According to DFT-r2SCAN, a (010)-oriented surface of MgSiAs₂ in Pna2₁ has a VBM depth below vacuum of 5.49 eV.
According to DFT-r2SCAN, a (101)-oriented surface of MgGa₂SnN₄ (magnesium gallium tin nitride) in P4̄2₁c has a VBM depth below vacuum of 5.18 eV.
According to DFT-r2SCAN, the (001) surface of inverse spinel MgGa2O4 in Imma has a VBM depth below vacuum of 8.09 eV.
According to r²SCAN+U+rVV10, a (11̄0)-oriented surface of Y₃CuO₆ (yttrium copper oxide) in P1̄ has a VBM depth below vacuum of 6.19 eV.